First-principles data

When Mo2CrRh9 (P4/mmm) is calculated with r2SCAN, the ΔEf is -0.2 eV per atom.

When Hf2ZrNi4Bi4 (I-42m) is calculated with r2SCAN, the VB1–VB2 splitting is 0.00 eV.

When ZrPt5Zn4 (#123) is calculated with r2SCAN, the volume per atom is 15 Å³/atom.

We ran r2SCAN on ZrAlSi (Cmcm) and found that its unscreened intraband plasma energy is 4.62 eV, its minimum unscreened ħω_p over polarizations is 3.94 eV, its energy of the lowest plasmon mode is 17.45 eV, its solar absorptance of an opaque sample is 43 %, its daylight transmittance of a 10 nm film is 20 % and its width of the hyperbolic region is 0.00 eV.

When Fe3NiSi (#198) is calculated with r2SCAN, the Fe atomic magnetic moment μ(Fe) is 2.88 Bohr magnetons, the Ni atomic magnetic moment μ(Ni) is 0.43 Bohr magnetons and the Si atomic magnetic moment μ(Si) is -0.06 Bohr magnetons.

We ran r2SCAN on Nb2RuSi2 (#12) and found that its principal component of the electric field gradient at the ruthenium site is 3.76 ×10²¹ V/m², its (Vxx − Vyy)/Vzz at the Ru site is 0.43, its magnitude of CQ(Ru) is 41.8 MHz and its highest Ru NQR frequency is 12.1 MHz.

We ran r2SCAN+rVV10 on C10H16N4O2 (#2) and found that its shortest C–H distance is 1.08 Å, its shortest C–N distance is 1.32 Å and its shortest C–O distance is 1.33 Å.

We ran r2SCAN on Mg6Ir5In (#65) and found that its width of the hyperbolic region is 0.00 eV and its average imaginary part of the interband relative permittivity (800–2500 nm) is 47.

When KCeZnSe3 (#63) is calculated with r2SCAN+rVV10, the centroid of the occupied Zn 3d PDOS (E_VBM = 0) is -7.71 eV, the Se 4p orbital occupancy per atom is 4.9 and the centroid of the occupied Se 4p PDOS (E_VBM = 0) is -2.93 eV.

When AgGa2O2(PO4) (#15) is calculated with r2SCAN, the density of states effective mass for electrons is 0.40 m_0, the effective density of states in the conduction band at 300 K is 6.4e+18 per cm³, the spacing of the two lowest CBs is 2.88 eV, the mh* is 7.0 m_0, the m*_DOS,h is 8.9 m_0 and the VB effective density of states at 300 K is 6.7e+20 per cm³.

When TlCeNiF6 (#163) is calculated with r2SCAN+U shifted to the HSE06 gap, the refractive index perpendicular to the c axis at 589 nm is 1.55 and the c-axis refractive index at 589 nm is 1.53.

We ran r2SCAN on Sc3Fe (#71) and found that its density of states at the Fermi energy is 0.81 per eV per atom.